Simulation summary

the barium plutonium oxide Ba₆PuO₈ in #225 was studied in r2SCAN+U, where its onset of opposite-spin states below the top of the valence band equals 1.11 eV and its CBM offset between the two spin channels equals 0.43 eV.
Within DFT (r2SCAN), the lithium yttrium plutonium sulfide Li₄YPu₃S₈ in #166 is found to have an onset of opposite-spin states below the top of the valence band of 1.64 eV and a CBM offset between the two spin channels of 0.70 eV.